Computed values

formula	system	method	remark	⁶⁹Ga isotropic hyperfine coupling [MHz]	Ga-69 dipolar hyperfine constant A_dip (A∥ = A_iso + 2A_dip) [MHz]
wurtzite GaN	complex formed by a B-on-Ga substitution and a Be interstitial (B_Ga–Beᵢ), charge +1, spin 1/2, about Cs symmetry, nucleus: Ga with 4 N at 1.93 to 2.04 Å, 3.25 Å from the atom with the most spin, mean of 2 alike	DFT-HSE06	this charge is never the stable one; the isotropic part lacks core polarization	35.4	1.88